DFT results

TlC4N4H2 in C2/c, monoclinic by a learned potential, on slabs that it relaxed and DFT didn't → ⟨γ⟩_Wulff (MLIP-relaxed slabs, not DFT-relaxed) 0.21 J/m², Wulff area fraction of the main facet family from slabs relaxed with a machine-learning potential but not with DFT 32 %, flatness of the Wulff construction from slabs optimized with a machine-learned interatomic potential and not with DFT 1.24, Wulff shape elongation (MLIP-relaxed slabs, no DFT relaxation) 1.79, ECS sphericity from MLFF-relaxed slabs without DFT relaxation 0.86
Zn2BaO3 in Cmc21, orthorhombic by a learned potential, on slabs that it relaxed and DFT didn't → ⟨γ⟩_Wulff (MLIP-relaxed slabs, not DFT-relaxed) 0.97 J/m², Wulff area fraction of the main facet family from slabs relaxed with a machine-learning potential but not with DFT 31 %, flatness of the Wulff construction from slabs optimized with a machine-learned interatomic potential and not with DFT 1.15, Wulff shape elongation (MLIP-relaxed slabs, no DFT relaxation) 1.2, ECS sphericity from MLFF-relaxed slabs without DFT relaxation 0.92
Ba3SO6 in Fm-3m, cubic, face: (1 1 0) by a learned potential, on slabs that it relaxed and DFT didn't → ⟨γ⟩_Wulff (MLIP-relaxed slabs, not DFT-relaxed) 0.48 J/m², Wulff area fraction of the main facet family from slabs relaxed with a machine-learning potential but not with DFT 100 %, flatness of the Wulff construction from slabs optimized with a machine-learned interatomic potential and not with DFT 1, Wulff shape elongation (MLIP-relaxed slabs, no DFT relaxation) 1, ECS sphericity from MLFF-relaxed slabs without DFT relaxation 0.95, {110} contribution to the surface area of the equilibrium crystal shape (ECS), from slabs optimized with an ML potential rather than DFT 0.00 %
PdMgCe in P-62m, hexagonal by a learned potential, on slabs that it relaxed and DFT didn't → ⟨γ⟩_Wulff (MLIP-relaxed slabs, not DFT-relaxed) 1.134 J/m², Wulff area fraction of the main facet family from slabs relaxed with a machine-learning potential but not with DFT 38 %, flatness of the Wulff construction from slabs optimized with a machine-learned interatomic potential and not with DFT 1, Wulff shape elongation (MLIP-relaxed slabs, no DFT relaxation) 1.04, ECS sphericity from MLFF-relaxed slabs without DFT relaxation 0.97
ilmenite-type VCuO3 in R-3, rhombohedral by a learned potential, on slabs that it relaxed and DFT didn't → ⟨γ⟩_Wulff (MLIP-relaxed slabs, not DFT-relaxed) 0.72 J/m², Wulff area fraction of the main facet family from slabs relaxed with a machine-learning potential but not with DFT 58 %, flatness of the Wulff construction from slabs optimized with a machine-learned interatomic potential and not with DFT 1.447, Wulff shape elongation (MLIP-relaxed slabs, no DFT relaxation) 1, ECS sphericity from MLFF-relaxed slabs without DFT relaxation 0.91
Sn3Cu2Ca2 in Cmcm, orthorhombic, face: (0 1 1) by a learned potential, on slabs that it relaxed and DFT didn't → ⟨γ⟩_Wulff (MLIP-relaxed slabs, not DFT-relaxed) 0.87 J/m², Wulff area fraction of the main facet family from slabs relaxed with a machine-learning potential but not with DFT 32 %, flatness of the Wulff construction from slabs optimized with a machine-learned interatomic potential and not with DFT 1.016, Wulff shape elongation (MLIP-relaxed slabs, no DFT relaxation) 1.08, ECS sphericity from MLFF-relaxed slabs without DFT relaxation 0.96, {011} contribution to the surface area of the equilibrium crystal shape (ECS), from slabs optimized with an ML potential rather than DFT 0.00 %
Nb2N3 in Pnma, orthorhombic by a learned potential, on slabs that it relaxed and DFT didn't → ⟨γ⟩_Wulff (MLIP-relaxed slabs, not DFT-relaxed) 2.22 J/m², Wulff area fraction of the main facet family from slabs relaxed with a machine-learning potential but not with DFT 28 %, flatness of the Wulff construction from slabs optimized with a machine-learned interatomic potential and not with DFT 1.11, Wulff shape elongation (MLIP-relaxed slabs, no DFT relaxation) 1.03, ECS sphericity from MLFF-relaxed slabs without DFT relaxation 0.93
Au2Sr5O8 in I4/mmm, tetragonal by a learned potential, on slabs that it relaxed and DFT didn't → ⟨γ⟩_Wulff (MLIP-relaxed slabs, not DFT-relaxed) 1.03 J/m², Wulff area fraction of the main facet family from slabs relaxed with a machine-learning potential but not with DFT 78 %, flatness of the Wulff construction from slabs optimized with a machine-learned interatomic potential and not with DFT 1.5, Wulff shape elongation (MLIP-relaxed slabs, no DFT relaxation) 1, ECS sphericity from MLFF-relaxed slabs without DFT relaxation 0.88
Ti2MnSr3O9 in P-3m1, trigonal by a learned potential, on slabs that it relaxed and DFT didn't → ⟨γ⟩_Wulff (MLIP-relaxed slabs, not DFT-relaxed) 1.429 J/m², Wulff area fraction of the main facet family from slabs relaxed with a machine-learning potential but not with DFT 25 %, flatness of the Wulff construction from slabs optimized with a machine-learned interatomic potential and not with DFT 1.03, Wulff shape elongation (MLIP-relaxed slabs, no DFT relaxation) 1, ECS sphericity from MLFF-relaxed slabs without DFT relaxation 0.97
Au2SrGe2 in I4/mmm, tetragonal by a learned potential, on slabs that it relaxed and DFT didn't → ⟨γ⟩_Wulff (MLIP-relaxed slabs, not DFT-relaxed) 0.94 J/m², Wulff area fraction of the main facet family from slabs relaxed with a machine-learning potential but not with DFT 44 %, flatness of the Wulff construction from slabs optimized with a machine-learned interatomic potential and not with DFT 1.2, Wulff shape elongation (MLIP-relaxed slabs, no DFT relaxation) 1, ECS sphericity from MLFF-relaxed slabs without DFT relaxation 0.95
MoHfN2 in Pnma, orthorhombic by a learned potential, on slabs that it relaxed and DFT didn't → ⟨γ⟩_Wulff (MLIP-relaxed slabs, not DFT-relaxed) 2.566 J/m², Wulff area fraction of the main facet family from slabs relaxed with a machine-learning potential but not with DFT 23 %, flatness of the Wulff construction from slabs optimized with a machine-learned interatomic potential and not with DFT 1.01, Wulff shape elongation (MLIP-relaxed slabs, no DFT relaxation) 1.02, ECS sphericity from MLFF-relaxed slabs without DFT relaxation 0.96
β′-lithium zirconium phosphate by a learned potential, on slabs that it relaxed and DFT didn't → ⟨γ⟩_Wulff (MLIP-relaxed slabs, not DFT-relaxed) 1.19 J/m², Wulff area fraction of the main facet family from slabs relaxed with a machine-learning potential but not with DFT 30 %, flatness of the Wulff construction from slabs optimized with a machine-learned interatomic potential and not with DFT 1.47, Wulff shape elongation (MLIP-relaxed slabs, no DFT relaxation) 1.07, ECS sphericity from MLFF-relaxed slabs without DFT relaxation 0.90
Zn5Fe2 in P4/mbm, tetragonal by a learned potential, on slabs that it relaxed and DFT didn't → ⟨γ⟩_Wulff (MLIP-relaxed slabs, not DFT-relaxed) 1.62 J/m², Wulff area fraction of the main facet family from slabs relaxed with a machine-learning potential but not with DFT 28 %, flatness of the Wulff construction from slabs optimized with a machine-learned interatomic potential and not with DFT 1, Wulff shape elongation (MLIP-relaxed slabs, no DFT relaxation) 1.02, ECS sphericity from MLFF-relaxed slabs without DFT relaxation 0.97
Ni8Co4Fe in C2/m, monoclinic by a learned potential, on slabs that it relaxed and DFT didn't → ⟨γ⟩_Wulff (MLIP-relaxed slabs, not DFT-relaxed) 2.60 J/m², Wulff area fraction of the main facet family from slabs relaxed with a machine-learning potential but not with DFT 28 %, flatness of the Wulff construction from slabs optimized with a machine-learned interatomic potential and not with DFT 1, Wulff shape elongation (MLIP-relaxed slabs, no DFT relaxation) 1, ECS sphericity from MLFF-relaxed slabs without DFT relaxation 0.95
Ca3PbTi4O12 in Pm, face: (1 0 -1) by a learned potential, on slabs that it relaxed and DFT didn't → ⟨γ⟩_Wulff (MLIP-relaxed slabs, not DFT-relaxed) 1.32 J/m², Wulff area fraction of the main facet family from slabs relaxed with a machine-learning potential but not with DFT 17 %, flatness of the Wulff construction from slabs optimized with a machine-learned interatomic potential and not with DFT 1.04, Wulff shape elongation (MLIP-relaxed slabs, no DFT relaxation) 1.12, ECS sphericity from MLFF-relaxed slabs without DFT relaxation 0.93, fraction of the equilibrium crystal shape covered by {10−1} faces, from slabs relaxed with a machine-learning potential and not with DFT 0.00 %
Hf4N in Pm-3m, cubic by a learned potential, on slabs that it relaxed and DFT didn't → ⟨γ⟩_Wulff (MLIP-relaxed slabs, not DFT-relaxed) 2.15 J/m², Wulff area fraction of the main facet family from slabs relaxed with a machine-learning potential but not with DFT 51.5 %, flatness of the Wulff construction from slabs optimized with a machine-learned interatomic potential and not with DFT 1, Wulff shape elongation (MLIP-relaxed slabs, no DFT relaxation) 1, ECS sphericity from MLFF-relaxed slabs without DFT relaxation 0.94
La4Ge3 in I-43d, cubic, face: (1 0 0) by a learned potential, on slabs that it relaxed and DFT didn't → ⟨γ⟩_Wulff (MLIP-relaxed slabs, not DFT-relaxed) 1.15 J/m², Wulff area fraction of the main facet family from slabs relaxed with a machine-learning potential but not with DFT 41 %, flatness of the Wulff construction from slabs optimized with a machine-learned interatomic potential and not with DFT 1, Wulff shape elongation (MLIP-relaxed slabs, no DFT relaxation) 1, ECS sphericity from MLFF-relaxed slabs without DFT relaxation 0.98, {100} contribution to the surface area of the equilibrium crystal shape (ECS), from slabs optimized with an ML potential rather than DFT 12.7 %
Ni5La9O19 in Imma, orthorhombic by a learned potential, on slabs that it relaxed and DFT didn't → ⟨γ⟩_Wulff (MLIP-relaxed slabs, not DFT-relaxed) 1.409 J/m², Wulff area fraction of the main facet family from slabs relaxed with a machine-learning potential but not with DFT 27 %, flatness of the Wulff construction from slabs optimized with a machine-learned interatomic potential and not with DFT 1.05, Wulff shape elongation (MLIP-relaxed slabs, no DFT relaxation) 1.03, ECS sphericity from MLFF-relaxed slabs without DFT relaxation 0.96
YInB2O6 in R-3, rhombohedral by a learned potential, on slabs that it relaxed and DFT didn't → ⟨γ⟩_Wulff (MLIP-relaxed slabs, not DFT-relaxed) 1.11 J/m², Wulff area fraction of the main facet family from slabs relaxed with a machine-learning potential but not with DFT 64 %, flatness of the Wulff construction from slabs optimized with a machine-learned interatomic potential and not with DFT 1.22, Wulff shape elongation (MLIP-relaxed slabs, no DFT relaxation) 1, ECS sphericity from MLFF-relaxed slabs without DFT relaxation 0.903
InAg2Dy in Fm-3m, cubic by a learned potential, on slabs that it relaxed and DFT didn't → ⟨γ⟩_Wulff (MLIP-relaxed slabs, not DFT-relaxed) 1.36 J/m², Wulff area fraction of the main facet family from slabs relaxed with a machine-learning potential but not with DFT 38 %, flatness of the Wulff construction from slabs optimized with a machine-learned interatomic potential and not with DFT 1, Wulff shape elongation (MLIP-relaxed slabs, no DFT relaxation) 1, ECS sphericity from MLFF-relaxed slabs without DFT relaxation 0.98
Y3Si6N11 in P4bm by a learned potential, on slabs that it relaxed and DFT didn't → ⟨γ⟩_Wulff (MLIP-relaxed slabs, not DFT-relaxed) 2.37 J/m², Wulff area fraction of the main facet family from slabs relaxed with a machine-learning potential but not with DFT 49 %, flatness of the Wulff construction from slabs optimized with a machine-learned interatomic potential and not with DFT 1.254, Wulff shape elongation (MLIP-relaxed slabs, no DFT relaxation) 1, ECS sphericity from MLFF-relaxed slabs without DFT relaxation 0.95
ZrSc2Te4 in C2/m, monoclinic by a learned potential, on slabs that it relaxed and DFT didn't → ⟨γ⟩_Wulff (MLIP-relaxed slabs, not DFT-relaxed) 0.57 J/m², Wulff area fraction of the main facet family from slabs relaxed with a machine-learning potential but not with DFT 48 %, flatness of the Wulff construction from slabs optimized with a machine-learned interatomic potential and not with DFT 1.773, Wulff shape elongation (MLIP-relaxed slabs, no DFT relaxation) 1.07, ECS sphericity from MLFF-relaxed slabs without DFT relaxation 0.81
In3Hg2Ag3Te8 in P-4, tetragonal by a learned potential, on slabs that it relaxed and DFT didn't → ⟨γ⟩_Wulff (MLIP-relaxed slabs, not DFT-relaxed) 0.34 J/m², Wulff area fraction of the main facet family from slabs relaxed with a machine-learning potential but not with DFT 42 %, flatness of the Wulff construction from slabs optimized with a machine-learned interatomic potential and not with DFT 1.474, Wulff shape elongation (MLIP-relaxed slabs, no DFT relaxation) 1, ECS sphericity from MLFF-relaxed slabs without DFT relaxation 0.86
CuGeO3 in P21/c by a learned potential, on slabs that it relaxed and DFT didn't → ⟨γ⟩_Wulff (MLIP-relaxed slabs, not DFT-relaxed) 0.92 J/m², Wulff area fraction of the main facet family from slabs relaxed with a machine-learning potential but not with DFT 25 %, flatness of the Wulff construction from slabs optimized with a machine-learned interatomic potential and not with DFT 1.5, Wulff shape elongation (MLIP-relaxed slabs, no DFT relaxation) 1.11, ECS sphericity from MLFF-relaxed slabs without DFT relaxation 0.88
Ru2La3Ge4 in C2/m, monoclinic by a learned potential, on slabs that it relaxed and DFT didn't → ⟨γ⟩_Wulff (MLIP-relaxed slabs, not DFT-relaxed) 1.34 J/m², Wulff area fraction of the main facet family from slabs relaxed with a machine-learning potential but not with DFT 13 %, flatness of the Wulff construction from slabs optimized with a machine-learned interatomic potential and not with DFT 1.05, Wulff shape elongation (MLIP-relaxed slabs, no DFT relaxation) 1.13, ECS sphericity from MLFF-relaxed slabs without DFT relaxation 0.96
SnZrTe4 in Cmc21, orthorhombic by a learned potential, on slabs that it relaxed and DFT didn't → ⟨γ⟩_Wulff (MLIP-relaxed slabs, not DFT-relaxed) 0.336 J/m², Wulff area fraction of the main facet family from slabs relaxed with a machine-learning potential but not with DFT 39 %, flatness of the Wulff construction from slabs optimized with a machine-learned interatomic potential and not with DFT 2.14, Wulff shape elongation (MLIP-relaxed slabs, no DFT relaxation) 1.71, ECS sphericity from MLFF-relaxed slabs without DFT relaxation 0.78
Bi2Sr3O in Pbam, orthorhombic by a learned potential, on slabs that it relaxed and DFT didn't → ⟨γ⟩_Wulff (MLIP-relaxed slabs, not DFT-relaxed) 0.626 J/m², Wulff area fraction of the main facet family from slabs relaxed with a machine-learning potential but not with DFT 26 %, flatness of the Wulff construction from slabs optimized with a machine-learned interatomic potential and not with DFT 1.11, Wulff shape elongation (MLIP-relaxed slabs, no DFT relaxation) 1.12, ECS sphericity from MLFF-relaxed slabs without DFT relaxation 0.95
VYO3 in Pnma, orthorhombic by a learned potential, on slabs that it relaxed and DFT didn't → ⟨γ⟩_Wulff (MLIP-relaxed slabs, not DFT-relaxed) 1.77 J/m², Wulff area fraction of the main facet family from slabs relaxed with a machine-learning potential but not with DFT 56 %, flatness of the Wulff construction from slabs optimized with a machine-learned interatomic potential and not with DFT 1.01, Wulff shape elongation (MLIP-relaxed slabs, no DFT relaxation) 1.04, ECS sphericity from MLFF-relaxed slabs without DFT relaxation 0.94
TiSc4N4 in R-3m, rhombohedral by a learned potential, on slabs that it relaxed and DFT didn't → ⟨γ⟩_Wulff (MLIP-relaxed slabs, not DFT-relaxed) 1.59 J/m², Wulff area fraction of the main facet family from slabs relaxed with a machine-learning potential but not with DFT 74 %, flatness of the Wulff construction from slabs optimized with a machine-learned interatomic potential and not with DFT 1.1, Wulff shape elongation (MLIP-relaxed slabs, no DFT relaxation) 1, ECS sphericity from MLFF-relaxed slabs without DFT relaxation 0.85
SrMg2O3 in P-3m1 by a learned potential, on slabs that it relaxed and DFT didn't → ⟨γ⟩_Wulff (MLIP-relaxed slabs, not DFT-relaxed) 0.62 J/m², Wulff area fraction of the main facet family from slabs relaxed with a machine-learning potential but not with DFT 90 %, flatness of the Wulff construction from slabs optimized with a machine-learned interatomic potential and not with DFT 1, Wulff shape elongation (MLIP-relaxed slabs, no DFT relaxation) 1.057, ECS sphericity from MLFF-relaxed slabs without DFT relaxation 0.84
BiIn2As in P-4m2, tetragonal, face: (0 0 1) by a learned potential, on slabs that it relaxed and DFT didn't → ⟨γ⟩_Wulff (MLIP-relaxed slabs, not DFT-relaxed) 0.52 J/m², Wulff area fraction of the main facet family from slabs relaxed with a machine-learning potential but not with DFT 53 %, flatness of the Wulff construction from slabs optimized with a machine-learned interatomic potential and not with DFT 1.02, Wulff shape elongation (MLIP-relaxed slabs, no DFT relaxation) 1, ECS sphericity from MLFF-relaxed slabs without DFT relaxation 0.94, {001} contribution to the surface area of the equilibrium crystal shape (ECS), from slabs optimized with an ML potential rather than DFT 0.00 %
SnSc4N3 in P63/mmc, hexagonal by a learned potential, on slabs that it relaxed and DFT didn't → ⟨γ⟩_Wulff (MLIP-relaxed slabs, not DFT-relaxed) 1.875 J/m², Wulff area fraction of the main facet family from slabs relaxed with a machine-learning potential but not with DFT 44 %, flatness of the Wulff construction from slabs optimized with a machine-learned interatomic potential and not with DFT 1, Wulff shape elongation (MLIP-relaxed slabs, no DFT relaxation) 1.22, ECS sphericity from MLFF-relaxed slabs without DFT relaxation 0.94